Formula; Symmetry; Theory; Electric field gradient Vzz at Mn [×10²¹ V/m²]; EFG asymmetry (Mn); abs(CQ) for Mn [MHz]; Position of the highest-frequency peak in the manganese NQR spectrum [MHz]
MnMg₅I₁₂; No. 12; r2SCAN+U+rVV10; -0.022; 0.13; 0.177; 0.053